compound  system  theory  remark  mean optical permittivity
La-doped tetragonal (P42/nmc) ZrO2 with La on 6.25% of cation sites and compensating vacancies on 1.56% of O sites  epitaxially strained to the (111) plane of the polar phase at +1% biaxial strain, in its own lowest-energy orientation, single Zr30La2O63 SQS  PBEsol  not checked against measurements; the tetragonal cell is distorted, and is tetragonal only on average  5.49
La-V co-doped m-ZrO2 (P21/c), 6.25 cat% La and 6.25 cat% V  zero external stress, random alloy modelled by one Zr28La2V2O64 SQS  HSE06  not checked against measurements  4.58
polar orthorhombic (Pca21) HfO2 with V on 12.5% of the cation sites and compensating vacancies on 3.12% of the cation sites  stress-free, one quasi-random Hf27V4O64 cell  PBEsol  not checked against measurements  5.50
tetragonal (P42/nmc) ZrO2 with Gd on 6.25% of the cation sites and compensating vacancies on 1.56% of the O sites  clamped to the polar phase's (111) plane at -3% biaxial strain, in its own lowest orientation, one quasi-random Zr30Gd2O63 cell  PBEsol  not checked against measurements; the tetragonal cell is distorted, and is tetragonal only on average  5.29
t-Hf0.5Zr0.5O2 (P42/nmc)  epitaxially strained to the (101) plane of the polar phase at +1% biaxial strain, in its own lowest-energy orientation, single Hf16Zr16O64 SQS  r2SCAN+rVV10  not checked against measurements  4.93
monoclinic (P21/c) ZrO2 with La on 6.25% of the cation sites and W on 3.12% of the cation sites  stress-free, one quasi-random Zr29La2WO64 cell  PBEsol  not checked against measurements  5.36
tetragonal P42/nmc ZrO2 with Y and W substituting 12.5% and 6.25% of the cations, respectively  zero external stress, random alloy modelled by one Zr26Y4W2O64 SQS  LDA  not checked against measurements  5.52
Al-doped tetragonal (P42/nmc) Hf0.5Zr0.5O2 with Al on 6.25% of cation sites and compensating vacancies on 1.56% of O sites  epitaxially strained to the (001) plane of the polar phase at 0% biaxial strain, in its own lowest-energy orientation, single Hf15Zr15Al2O63 SQS  r2SCAN+rVV10  not checked against measurements; the tetragonal cell is distorted, and is tetragonal only on average; the atoms moved further after the cell was relaxed, which leaves some stress  4.77
In-substituted polar orthorhombic Hf0.5Zr0.5O2 with In on 12.5% of cation sites and 3.12% of the O sites vacant to compensate it  zero external stress, random alloy modelled by one Hf14Zr14In4O62 SQS  r2SCAN+rVV10  not checked against measurements  4.80
monoclinic (P21/c) Hf0.5Zr0.5O2 with Sn on 18.8% of the cation sites  stress-free, one quasi-random Hf13Zr13Sn6O64 cell  r2SCAN+rVV10  not checked against measurements  4.66
Y-V co-doped m-ZrO2 (P21/c), 9.38 cat% Y and 9.38 cat% V  zero external stress, random alloy modelled by one Zr26Y3V3O64 SQS  HSE06  not checked against measurements  4.60
vanadium and nitrogen co-doped monoclinic HfO2 (P21/c) with cation-site and anion-site dopant fractions of 3.12% and 1.56% respectively  zero external stress, random alloy modelled by one Hf31VO63N SQS  HSE06  not checked against measurements  4.34
Ba-doped tetragonal (P42/nmc) ZrO2 with Ba on 3.12% of cation sites and compensating vacancies on 1.56% of O sites  epitaxially strained to the (111) plane of the polar phase at +1% biaxial strain, in its own lowest-energy orientation, single Zr31BaO63 SQS  r2SCAN  not checked against measurements; the tetragonal cell is distorted, and is tetragonal only on average  5.02
La-Nb co-doped m-ZrO2 (P21/c), 3.12 cat% La and 3.12 cat% Nb  zero external stress, random alloy modelled by one Zr30LaNbO64 SQS  HSE06  not checked against measurements  4.54
polar orthorhombic (Pca21) Hf0.5Zr0.5O2 with La on 3.12% of the cation sites, Sc on 3.12% of the cation sites and compensating vacancies on 1.56% of the O sites  stress-free, one quasi-random Hf15Zr15LaScO63 cell  r2SCAN  not checked against measurements  4.85
Y-doped tetragonal (P42/nmc) Hf0.5Zr0.5O2 with Y on 12.5% of cation sites and compensating vacancies on 3.12% of O sites  epitaxially strained to the (111) plane of the polar phase at +2% biaxial strain, in its own lowest-energy orientation, single Hf14Zr14Y4O62 SQS  LDA  not checked against measurements; the tetragonal cell is distorted, and is tetragonal only on average  5.17
Sr-substituted polar orthorhombic Hf0.75Zr0.25O2 with Sr on 6.25% of cation sites and 3.12% of the O sites vacant to compensate it  zero external stress, random alloy modelled by one Hf23Zr7Sr2O62 SQS  LDA  not checked against measurements  5.11
Hf0.5Zr0.5O2 with the monoclinic P21/c structure and 3.12% cationic substitution by Te  zero external stress, random alloy modelled by one Zr16Hf15TeO64 SQS  PBEsol  not checked against measurements  5.21
Al-substituted polar orthorhombic Hf0.5Zr0.5O2 with Al on 18.8% of cation sites and 4.69% of the O sites vacant to compensate it  zero external stress, random alloy modelled by one Hf13Zr13Al6O61 SQS  PBEsol  not checked against measurements  4.94
Pca2_1 HfO2 with 12.5 cat.% Al clustered on adjacent cation sites and compensating V_O on 3.12% of O sites  Hf28Al4O62 periodic cell, no epitaxial constraint, relaxed lattice  HSE06  not checked against measurements  4.21
tetragonal P42/nmc HfO2 with Sc and Nb substituting 12.5% and 12.5% of the cations, respectively  zero external stress, random alloy modelled by one Hf24Sc4Nb4O64 SQS  PBEsol  not checked against measurements; the tetragonal cell is distorted, and is tetragonal only on average  5.34
monoclinic (P21/c) ZrO2 with Sc on 12.5% of the cation sites and compensating vacancies on 3.12% of the O sites  stress-free, one quasi-random Zr28Sc4O62 cell  r2SCAN  not checked against measurements  4.73
cation-codoped polar orthorhombic ZrO2 containing Sc (3.12% of cation sites) and Ta (3.12% of cation sites)  zero external stress, random alloy modelled by one Zr30ScTaO64 SQS  r2SCAN  not checked against measurements  5.05
tetragonal HfO2:Ce (P42/nmc, Ce at 6.25% of cations)  epitaxially strained to the (111) plane of the polar phase at +3% biaxial strain, in its own lowest-energy orientation, single Hf30Ce2O64 SQS  PBEsol  not checked against measurements; the tetragonal cell is distorted, and is tetragonal only on average  5.30